Sc₃TaN₄ (Pm3̄m, No. 221) was studied in DFT (r2SCAN), where its formation energy from the elements equals -1.98 eV per atom.